## ordered Zr₀.₈₇₅Ti₀.₁₂₅V₂O₇ (R-3, rhombohedral)
PBE0 results
net magnetic moment μ: 0.0 Bohr magnetons per atom

## Ra2Ti3Nb4O18 (P21/c)
r²SCAN results
net magnetic moment μ: 0.0 Bohr magnetons per atom

## LiTiO₂ (I4₁/amd, tetragonal)
r²SCAN results
net magnetic moment μ: 0.0 Bohr magnetons per atom

## Hf₃AlN (Cmcm, orthorhombic)
r²SCAN results
net magnetic moment μ: 0.0 Bohr magnetons per atom

## CdSb-type zinc monoarsenide
r²SCAN results
net magnetic moment μ: 0.0 Bohr magnetons per atom

## NaDySe₂ (R-3m, rhombohedral)
r²SCAN+rVV10 results
remark: 4f moments left out
net magnetic moment μ: 0.0 Bohr magnetons per atom

## LiCu7In8Te16 (I-4)
HSEsol results
net magnetic moment μ: 0.0 Bohr magnetons per atom

## cadmium cyanamide (CdCN₂) (I-42d, tetragonal)
r²SCAN+rVV10 results
net magnetic moment μ: 0.0 Bohr magnetons per atom

## ZnMnGeO₄ (Pnma, orthorhombic)
r²SCAN+U results
net magnetic moment μ: 0.0 Bohr magnetons per atom

## Y₃CuGe₃ (C2/m, monoclinic)
r²SCAN results
net magnetic moment μ: 0.0 Bohr magnetons per atom

## ferric arsenate (FeAsO₄) (Pnma, orthorhombic)
r²SCAN+U results
net magnetic moment μ: 0.0 Bohr magnetons per atom

## GaV₂O₄ (I4₁/amd, tetragonal)
r²SCAN results
net magnetic moment μ: 0.0 Bohr magnetons per atom

## Co₃NiSi₈ (Pm-3m, cubic)
r²SCAN results
net magnetic moment μ: 0.0 Bohr magnetons per atom

## Sc₂BiO (P4/nmm, tetragonal)
r²SCAN results
net magnetic moment μ: 0.0 Bohr magnetons per atom

## K₈Li₈Pb₇TaF₄₈ (C2, monoclinic)
PBE0 results
remark: the magnetic order is undecided
net magnetic moment μ: 0.0 Bohr magnetons per atom

## CeIr₃B₂ (P6/mmm, hexagonal)
r²SCAN results
remark: the magnetic order is undecided
net magnetic moment μ: 0.1 Bohr magnetons per atom

## SrICl (Pnma, orthorhombic)
r²SCAN+rVV10 results
net magnetic moment μ: 0.0 Bohr magnetons per atom

## Cu₂HfGa (Fm-3m, cubic)
r²SCANh results
net magnetic moment μ: 0.0 Bohr magnetons per atom

## Dy₃Cu₂Ga₃ (Cmcm, orthorhombic)
r²SCAN results
remark: 4f moments left out
net magnetic moment μ: 0.0 Bohr magnetons per atom

## ordered InTe₀.₅S₀.₅ (P3m1, trigonal)
rev-vdW-DF2 results
net magnetic moment μ: 0.0 Bohr magnetons per atom

## Ba₃Bi₅ (Fdd2, orthorhombic)
r²SCAN+rVV10 results
net magnetic moment μ: 0.0 Bohr magnetons per atom

## ordered Sr₃Zr₀.₁₂₅Ti₀.₈₇₅O₅ (I-4m2, tetragonal)
r²SCANh results
net magnetic moment μ: 0.0 Bohr magnetons per atom

## potassium dimolybdate (K₂Mo₂O₇) (P-1, triclinic)
r²SCAN+rVV10 results
net magnetic moment μ: 0.0 Bohr magnetons per atom

## LiCo₈Ni₂₃ (P4/mmm, tetragonal)
r²SCAN results
net magnetic moment μ: 1.0 Bohr magnetons per atom